formula; space group; case; method; computed maximum gap around the Fermi energy [eV]; computed energy gap between occupied and unoccupied states [eV]; experiment
zirconium(IV) oxide; Pca21; -; r2SCAN+D3(BJ)-ATM; 4.402; 4.402; ZrO2 (phase not stated): band gap 5.8 eV (indirect)
galena (lead monosulfide); Fm-3m; P_S, 1 in 16; DFT-PBE; 0.281; 0.000; undoped PbS (Fm-3m): band gap 0.41 eV (bulk)
WSeTe; P-6m2; -; r2SCAN+rVV10; 0.674; 0.674; -
Si9Ge3N16; P1; -; DFT-HSE06; 5.621; 5.621; -